{"formula": "Br5 Ca1 Ti1", "sg": "C2/c, No. 15", "xc": "vdW-DF2", "magnetic moment [μB/atom]": 0.14}